According to r²SCAN+U, IrNiSr₂O₆ [C2/m, #12] has a G-modulus of 42 GPa and an elastic modulus of 114 GPa. At the r²SCAN level, Y3ScP4 [Pm-3m] shows a G-modulus of 65 GPa and an elastic modulus of 158 GPa. At the r²SCAN+rVV10 level, CuSnO₆H₆ [P-1, #2] shows a G-modulus of 39 GPa and an elastic modulus of 100 GPa. At the r²SCAN level, Ga₇Ni₁₂GeAs₄ [Pm, #6] shows a G-modulus of 61 GPa and an elastic modulus of 159 GPa. At the r²SCAN+rVV10 level, AsTeCl [Pnma, #62] shows a G-modulus of 10 GPa and an elastic modulus of 27 GPa. At the r²SCAN level, Zn₂Re₆Zr₃Hf [P3m1, #156] shows a G-modulus of 87 GPa and an elastic modulus of 232 GPa. According to r²SCAN, ZrScMgN₃ [P3m1, #156] has a G-modulus of 132 GPa and an elastic modulus of 322 GPa. At the r²SCAN level, ScRu2Ge2 [I4/mmm] shows a G-modulus of 49 GPa and an elastic modulus of 134 GPa. At the r²SCAN+U level, InFeCdO₄ [Imma, #74] shows a G-modulus of 50 GPa and an elastic modulus of 136 GPa. At the r²SCAN level, NbMnSb [F-43m] shows a G-modulus of 70 GPa and an elastic modulus of 174 GPa. At the r²SCAN+U+rVV10 level, copper(II) metasilicate [Amm2, #38] shows a G-modulus of 42 GPa and an elastic modulus of 109 GPa. At the r²SCAN+rVV10 level, Fr₆Te₂S [P-62m, #189] shows a G-modulus of 7 GPa and an elastic modulus of 18 GPa.